Calculations on Au2P3 (space group C2/m) with r2SCAN + spin-orbit coupling (remark: The undoped crystal's own electrons and holes change the coefficient by 10 μV/K or more up to 10²⁰ per cm³ at 300 K, up to 10²⁰ at 600 K and up to 10²⁰ at 900 K, and the second set's often at heavier doping and lower temperature too. Those values hang on the overlap, and on giving electrons and holes the same relaxation time. r2SCAN can close a real gap. HSE06 gives these bands no gap) yield an intrinsic σ/τ along the most conductive axis at 300 K of 25 ×10¹⁸ per Ω m s, an intrinsic σ/τ along the most conductive axis at 600 K of 28 ×10¹⁸ per Ω m s, an intrinsic σ/τ along the most conductive axis at 900 K of 32 ×10¹⁸ per Ω m s, a second-highest principal conductivity over scattering time at 300 K without doping of 7.0 ×10¹⁸ per Ω m s, a second-highest principal conductivity over scattering time at 600 K without doping of 8.2 ×10¹⁸ per Ω m s and a second-highest principal conductivity over scattering time at 900 K without doping of 10 ×10¹⁸ per Ω m s. With r2SCAN + spin-orbit coupling, we obtain for Cu2CdSnSeS3 (space group Cm) (remark: The undoped crystal's own electrons and holes change the coefficient by 10 μV/K or more up to 10¹⁸ per cm³ at 300 K, up to 10¹⁹ at 600 K and up to 10²⁰ at 900 K, and the second set's often at heavier doping and lower temperature too. Those values, of which some even have their sign reversed, hang on the gap, and on giving electrons and holes the same relaxation time. r2SCAN usually makes a gap too narrow. HSE06 gives these bands a gap of 0.97 eV) an intrinsic thermopower at 300 K of -278 μV/K, an intrinsic thermopower at 600 K of -128 μV/K and an intrinsic thermopower at 900 K of -87 μV/K. Calculations on Cs2NaTlF6 (space group Fm-3m) with r²SCAN yield an average on-site IFC (Cs) of 40 N/m, an average on-site IFC (Na) of 52 N/m, an average on-site IFC (Tl) of 302 N/m and an average on-site IFC (F) of 70 N/m. Calculations on CaCuP (space group P63/mmc) with r2SCAN + spin-orbit coupling (remark: The undoped crystal's own electrons and holes change the coefficient by 10 μV/K or more up to 10¹⁹ per cm³ at 300 K, up to 10²⁰ at 600 K and up to 10²⁰ at 900 K, and the second set's often at heavier doping and lower temperature too. Those values hang on the overlap, and on giving electrons and holes the same relaxation time. r2SCAN can close a real gap. HSE06 gives these bands a gap of 0.40 eV) yield an intrinsic Seebeck coefficient at 300 K with DOS scattering of 84 μV/K, an intrinsic Seebeck coefficient at 600 K with DOS scattering of 79 μV/K and an intrinsic Seebeck coefficient at 900 K with DOS scattering of 74 μV/K.